Calculated properties

r2SCAN predicts that WSeTe [P6$_{3}$mc] (remark: doubtful: it includes the strain energy of another functional's geometry) has a ΔE$_{f}$ of -0.30 eV atom⁻¹.
PBEsol gives Au$_{2}$CuPbS$_{4}$ [I-42m] a crystal density of 7.448 g cm⁻³, a mean NN distance of 2.340 Å, a unit-cell edge length a of 5.657 Å, a cell parameter along the c axis of 11.05 Å and a S-site bond length averaged over the 4 nearest neighbours of 2.440 Å.